First-principles data

At the r2SCAN meta-GGA level, the point defect Zr_La in La2Zn17 [#166] (1-in-4 replacement) shows a density of states within about 0.4 eV of the Fermi energy of 0.233 states/eV per atom.
According to DFT (PBEsol), the point defect Cl_O (next to 2 Zr) in Ba2ZrNbO6 [#123] (doped with 8.33% chlorine) has a density of states within about 0.4 eV of the Fermi energy of 0.250 states/eV per atom.
According to r²SCAN+D3(BJ), the point defect Sb_Si in CrB-type CaSi [#63] (doped with 25% antimony) (remark: doubtful: the average over energy may be far from the value at the Fermi level itself, and can even change the other way) has a density of states within about 0.4 eV of the Fermi energy of 0.416 states/eV per atom.
At the GFN1-xTB (tight binding) level, NbWS4 [#187] shows a density of states within about 0.4 eV of the Fermi energy of 0.491 states/eV per atom.
According to DFT-LDA, Cl substituting for S (next to 3 Mo) in TiMoS4 [P-6m2] (25% Cl) (remark: doubtful) has a density of states within about 0.4 eV of the Fermi energy of 0.614 states/eV per atom.
At the vdW-DF level, the point defect V_S^{0} (site 3 of 4) in 6R-TaS2 (24-atom supercell) shows a density of states within about 0.4 eV of the Fermi energy of 0.553 states/eV per atom.
At the LAK level, TiWAl6 [C2/m] shows a density of states within about 0.4 eV of the Fermi energy of 0.223 states/eV per atom.
At the r2SCAN meta-GGA level, Cl substituting for O (site 4 of 4) in Re3MoO12 [P4/mmm] (1 in 24) shows a density of states within about 0.4 eV of the Fermi energy of 0.239 states/eV per atom.
According to WC, Ta2W2Ge3Si5 [#6] has a density of states within about 0.4 eV of the Fermi energy of 0.259 states/eV per atom.
At the DFT-LDA level, Hf2AlRu3 [P-3m1] shows a density of states within about 0.4 eV of the Fermi energy of 0.382 states/eV per atom.
According to PBE+D3(BJ), NbWS2Te2 [Pm] (remark: doubtful) has a density of states within about 0.4 eV of the Fermi energy of 0.488 states/eV per atom.
At the DFT (PBE) level, a neutral Ir-on-Ni antisite in IrNiAs [P4/nmm] (24-atom cell) (remark: doubtful) shows a density of states within about 0.4 eV of the Fermi energy of 0.341 states/eV per atom.
At the PW91 level, body-centered cubic Pd shows a density of states within about 0.4 eV of the Fermi energy of 1.287 states/eV per atom.
According to DFT (PBEsol), the point defect V_P^{0} in filled skutterudite LaFe4P12 (34-atom supercell) has a density of states within about 0.4 eV of the Fermi energy of 0.247 states/eV per atom.
At the r²SCAN+SOC level, the point defect Pd_Ag in face-centered cubic Ag (doped with 12.5% palladium) (remark: doubtful) shows a density of states within about 0.4 eV of the Fermi energy of 0.254 states/eV per atom.
According to r2SCAN meta-GGA, the point defect As_Sn in rock-salt SnSb (1-in-16 replacement) has a density of states within about 0.4 eV of the Fermi energy of 0.427 states/eV per atom.